{"compound": "ramsdellite titanium dioxide", "space_group": "Pnma", "method": "revTPSS", "hole mass (harmonic mean over directions) [m_e]": 1.875, "experiment": "TiO2 (anatase, I41/amd): hole mass 0.8 m_e (298 K)"}